Calculated properties

LDA (VWN) run on Li3Pb (space group Fm-3m, cubic) finished: DOS near EF (about ±0.4 eV) = 0.334 states/eV per atom
PBE run on HfTiN (space group Cmmm, orthorhombic), neutral N vacancy (V_N) (next to 4 Hf and 2 Ti), simulation box of 24 atoms finished: DOS near EF (about ±0.4 eV) = 0.569 states/eV per atom